First-principles data

With r²SCAN-D4//ωB97X-D3(BJ) (ωB97X-V for some structures), we obtain for the gas-phase oxidative addition Ru(cymene) + Si2H6 → Ru(cymene)(SiH3)2 (cymene: p-cymene) (remark: the same calculation in ωB97M-V missed its lab check on transition metals' reaction enthalpies; a species has a lower, rearranged form; a species is a high-lying triplet, not what would really form) a reaction enthalpy at 298 K of -197.1 kJ/mol.
Calculations on SiH3N(CH3)2 + CH3SH → SiH3SCH3 + HN(CH3)2 (gas-phase protonolysis) with ωB97M-V//ωB97X-D3(BJ) yield a reaction enthalpy at 298 K of -2.6 kJ/mol, a Gibbs energy of reaction at 100 °C and 1 bar of -3.1 kJ/mol, a Gibbs energy of reaction at 200 °C and 1 bar of -3.2 kJ/mol, a Gibbs energy of reaction at 300 °C and 1 bar of -3.3 kJ/mol and a Gibbs energy of reaction at 400 °C and 1 bar of -3.3 kJ/mol.
With ωB97M-V//ωB97X-D3(BJ), we obtain for Nb(CH3)3Cl2 + HCOOH → Nb(HCOO)(CH3)2Cl2 + CH4 (gas-phase protonolysis) (remark: this method missed its lab check on transition metals' reaction enthalpies) a reaction enthalpy at 298 K of -137.5 kJ/mol, a Gibbs energy of reaction at 100 °C and 1 bar of -122.8 kJ/mol, a Gibbs energy of reaction at 200 °C and 1 bar of -119.6 kJ/mol, a Gibbs energy of reaction at 300 °C and 1 bar of -116.6 kJ/mol and a Gibbs energy of reaction at 400 °C and 1 bar of -113.6 kJ/mol.
With PW6B95-D3(BJ)//ωB97X-D3(BJ), we obtain for the gas-phase protolysis MoHCp(CO)3 + HI → MoHI(CO)3 + CpH (remark: the same calculation in ωB97M-V missed its lab check on transition metals' reaction enthalpies) a reaction enthalpy at 298 K of 126.8 kJ/mol.
Calculations on the gas-phase abstraction Ti(N(CH3)2)3Cp + OH → Ti(CH3NCH2)(N(CH3)2)2Cp + H2O with ωB97M-V//ωB97X-D3(BJ) (remark: this method missed its lab check on transition metals' reaction enthalpies) yield a reaction enthalpy at 298 K of -170.8 kJ/mol, a Gibbs energy of reaction at 100 °C and 1 bar of -175.2 kJ/mol, a Gibbs energy of reaction at 200 °C and 1 bar of -176.1 kJ/mol, a Gibbs energy of reaction at 300 °C and 1 bar of -177.1 kJ/mol and a Gibbs energy of reaction at 400 °C and 1 bar of -177.9 kJ/mol.
With PW6B95-D3(BJ)//ωB97X-D3(BJ), we obtain for the gas-phase ligand exchange IrH(CO)4 + Zn(C2H5)2 → Ir(C2H5)(CO)4 + ZnH(C2H5) (remark: not checked against measurements) a reaction enthalpy at 298 K of 43.2 kJ/mol.
Calculations on the gas-phase oxidative addition of Cl2 to RhCl3 to form RhCl5 with CCSD(T)//ωB97X-D3(BJ) (remark: the same calculation in ωB97M-V missed its lab check on transition metals' reaction enthalpies; a ground state's spin is unsure; the path may end in a higher isomer of the product) yield a reaction enthalpy at 298 K of -30.3 kJ/mol.
With r²SCAN-D4//ωB97X-D3(BJ), we obtain for Si(NH2)(OCH3)3 + NH3 → Si(NH2)2(OCH3)2 + CH3OH (gas-phase protonolysis) a reaction enthalpy at 298 K of 45.9 kJ/mol.
With PW6B95-D3(BJ)//ωB97X-D3(BJ), we obtain for the protolytic ligand substitution of MoF5(g) with (CH3)2NNH2(g) that produces Mo(CH3N(CH3)NH)F4(g) and releases HF(g) (remark: the same calculation in ωB97M-V missed its lab check on transition metals' reaction enthalpies) a reaction enthalpy at 298 K of -68.0 kJ/mol.
With ωB97M-V//ωB97X-D3(BJ), we obtain for the gas-phase protolysis Ta(CH3)Cl2I2 + HI → TaCl2I3 + CH4 (remark: this method missed its lab check on transition metals' reaction enthalpies) a reaction enthalpy at 298 K of -114.6 kJ/mol, a Gibbs energy of reaction at 100 °C and 1 bar of -102.0 kJ/mol, a Gibbs energy of reaction at 200 °C and 1 bar of -98.4 kJ/mol, a Gibbs energy of reaction at 300 °C and 1 bar of -94.5 kJ/mol and a Gibbs energy of reaction at 400 °C and 1 bar of -90.4 kJ/mol.
With PBE0-D3(BJ)//ωB97X-D3(BJ), we obtain for the metathesis reaction WH2(O)Cl2 + BH3 → WH3(O)Cl + BH2Cl in the gas phase (remark: not checked against measurements) a reaction enthalpy at 298 K of 1.3 kJ/mol.
With PBE0-D3(BJ)//ωB97X-D3(BJ), we obtain for the gas-phase reaction Ru(EtCp)(dmpd) + Si(NH2)4 → Ru(dmpd)(NH2) + Si(NH2)3(cyclo[C(CH2CH3)CHCHCHCH]) (second reactant: a molecular model of an amino group; surface modeled: silicon nitride; dmpd: 2,4-dimethylpentadienyl) (remark: not checked against measurements) a reaction enthalpy at 298 K of 296.6 kJ/mol.
With r²SCAN-D4//ωB97X-D3(BJ), we obtain for GeH4 + (CH3)3CNH2 → GeH3NHC(CH3)3 + H2 (gas-phase protonolysis) a reaction enthalpy at 298 K of 12.7 kJ/mol.
Calculations on the metathesis reaction Zr(CH3)F3 + Al(CH3)3 → Zr(CH3)2F2 + Al(CH3)2F in the gas phase with PBE0-D3(BJ)//ωB97X-D3(BJ) (remark: not checked against measurements) yield a reaction enthalpy at 298 K of 27.6 kJ/mol.
With PBE0-D3(BJ)//ωB97X-D3(BJ), we obtain for GeCl(OH)3 + H2O → Ge(OH)4 + HCl (gas-phase protonolysis) a reaction enthalpy at 298 K of 28.9 kJ/mol.
With PBE0-D3(BJ)//ωB97X-D3(BJ), we obtain for the gas-phase ligand exchange Co(tmeda)Cl2 + Al(C2H5)3 → Co(tmeda)(C2H5)Cl + Al(C2H5)2Cl (tmeda: tetramethylethylenediamine) (remark: not checked against measurements) a reaction enthalpy at 298 K of 26.3 kJ/mol.
Calculations on the gas-phase ligand exchange Ti(N(CH3)2)2Cl2 + Zn(C2H5)2 → Ti(N(CH3)2)2(C2H5)Cl + Zn(C2H5)Cl with ωB97M-V//ωB97X-D3(BJ) (remark: not checked against measurements) yield a reaction enthalpy at 298 K of 22.3 kJ/mol, a Gibbs energy of reaction at 100 °C and 1 bar of 24.3 kJ/mol, a Gibbs energy of reaction at 200 °C and 1 bar of 24.8 kJ/mol, a Gibbs energy of reaction at 300 °C and 1 bar of 25.3 kJ/mol and a Gibbs energy of reaction at 400 °C and 1 bar of 25.8 kJ/mol.
With PW6B95-D3(BJ)//ωB97X-D3(BJ), we obtain for the gas-phase oxygen transfer Rh(acac)(cod) + N2O → RhO(acac)(cod) + N2 (acac: acetylacetonate, cod: 1,5-cyclooctadiene) (remark: the same calculation in ωB97M-V missed its lab check on transition metals' reaction enthalpies) a reaction enthalpy at 298 K of 41.5 kJ/mol.
With r²SCAN-D4//ωB97X-D3(BJ), we obtain for the gas-phase protolysis PtCl2(CO)2 + CH3SH → Pt(CH3S)Cl(CO)2 + HCl (remark: the same calculation in ωB97M-V missed its lab check on transition metals' reaction enthalpies) a reaction enthalpy at 298 K of -5.7 kJ/mol.
Calculations on the gas-phase insertion SiF4 + SiF2 → SiF3SiF3 with PW6B95-D3(BJ)//ωB97X-D3(BJ) yield a reaction enthalpy at 298 K of -111.7 kJ/mol.
Calculations on the gas-phase protolysis Co(acac)2 + CH3OH → Co(CH3O)(acac) + Hacac (Hacac: acetylacetone (enol), acac: acetylacetonate) with r²SCAN-D4//ωB97X-D3(BJ) (remark: the same calculation in ωB97M-V missed its lab check on transition metals' reaction enthalpies) yield a reaction enthalpy at 298 K of 109.1 kJ/mol.
With ωB97M-V//ωB97X-D3(BJ), we obtain for the metathesis reaction SnH2Cl2 + SiH4 → SnH3Cl + SiH3Cl in the gas phase (remark: not checked against measurements) a reaction enthalpy at 298 K of -4.3 kJ/mol, a Gibbs energy of reaction at 100 °C and 1 bar of -7.5 kJ/mol, a Gibbs energy of reaction at 200 °C and 1 bar of -8.5 kJ/mol, a Gibbs energy of reaction at 300 °C and 1 bar of -9.5 kJ/mol and a Gibbs energy of reaction at 400 °C and 1 bar of -10.5 kJ/mol.
With r²SCAN-D4//ωB97X-D3(BJ), we obtain for GeH4 + HBr → GeH3Br + H2 (gas-phase protonolysis) a reaction enthalpy at 298 K of -64.5 kJ/mol.
With CCSD(T)//ωB97X-D3(BJ), we obtain for ReCl5 + CH3OH → Re(CH3O)Cl4 + HCl (gas-phase protonolysis) (remark: the same calculation in ωB97M-V missed its lab check on transition metals' reaction enthalpies; strong spin-orbit coupling is left out) a reaction enthalpy at 298 K of -33.1 kJ/mol.